Simulation summary

* Ga$_2$Ge$_2$O$_7$ (100) surface [P2$_1$/c, monoclinic]: r²SCAN valence band maximum below the vacuum level 8.68 eV
* NiTi$_4$V$_7$O$_{28}$ [R3, rhombohedral]: HSEsol heat of formation -2.45 eV/atom
* Cu$_2$BeSiTe$_4$ [I-4, tetragonal]: r²SCAN atomic volume 25.0 Å3/atom
* LiAg7Al8O16 [P1]: r2SCANh net spin moment 0.00 μ_B/atom